Simulation summary

We ran r²SCAN ΔSCF on an O atom (neighbours Ga at 1.87 Å (which has 4 O), Ga at 2.05 Å (5 O), In at 2.10 Å (5 O)) in amorphous indium-gallium oxide (3:1 In:Ga) (quenched sample no. 2, free of defects) (remark: not checked against measurements; a learned potential made the glass) and found that its O 1s core-level shift (CLS) from the mean O binding energy in the pristine film is 0.20 eV.

We ran HSE06 ΔSCF on r²SCAN geometries on an O atom (neighbours Ga at 1.82 Å (which has 4 O), In at 2.16 Å (5 O), In at 2.19 Å (6 O); 3.47 Å from the defect) at an O vacancy holding one H (charge +1; as H on metal; the missing O was bonded to 1 In, 1 Ga and 1 Zn; nearest metals In at 2.1 Å, Zn at 2.4 Å, Ga at 3.3 Å, In at 3.5 Å and Zn at 3.7 Å) in amorphous InGaZnO4 of low density (5.24 g/cm³) (remark: not checked against measurements; a learned potential made the glass; includes a lasting rearrangement of the glass; without the cell's charged background, about 0.2 eV higher per unit of positive charge) and found that its O 1s core-level shift (CLS) from the mean O binding energy in the pristine film is -0.35 eV.

We ran HSE06 ΔSCF on r²SCAN geometries on N on O's site next to interstitial H in anatase TiO2 (I41/amd) (charge 0, atom: O with 3 Ti at 1.89 to 2.01 Å, 3.0 Å from the defect) (remark: such values missed their lab check) and found that its O 1s core-level shift relative to the perfect crystal is 0.10 eV.

When an O atom (neighbours Zn at 1.92 Å (which has 4 O), Zn at 1.95 Å (4 O), In at 2.09 Å (6 O); 3.96 Å from the defect) at an O vacancy (charge 0; the missing O was bonded to 2 In and 2 Zn; nearest metals In at 1.5 Å, Zn at 1.9 Å, In at 2.6 Å, Zn at 3.0 Å and Zn at 3.0 Å) in amorphous indium-zinc oxide (1:2 In:Zn) is calculated with r²SCAN ΔSCF (remark: not checked against measurements; a learned potential made the glass), the O 1s core-level shift (CLS) from the mean O binding energy in the pristine film is -0.67 eV.